First-principles data

tetragonal EuFe$_2$Si$_2$ [I4/mmm, #139]
functional: HSE06 hybrid DFT
density of states within about 0.2 eV of the Fermi level: 0.501 states/eV per atom
spin polarisation near the Fermi level: -1.34 %
largest spin moment on one atom: 6.856 μB

orthorhombic YHfNi$_2$Al$_4$ [Amm2, #38]
functional: DFT (PBEsol)
density of states within about 0.2 eV of the Fermi level: 0.290 states/eV per atom
shear modulus (Hill average): 75.85 GPa
Young's modulus (Hill average): 188.2 GPa
Poisson's ratio (Hill average): 0.241
longitudinal speed of sound in a polycrystal: 5.918 km/s
transverse speed of sound in a polycrystal: 3.458 km/s

(001) orthorhombic LaRhIn$_2$ surface [Cmcm, #63], slab thickness = 4.0 Å
functional: optB88-vdW
remark: doubtful
density of states within about 0.2 eV of the Fermi level: 1.501 states/eV per atom

TiMoSi [Pnma], (001) surface, 16.1 Å film
functional: vdW-DF2
density of states within about 0.2 eV of the Fermi level: 0.642 states/eV per atom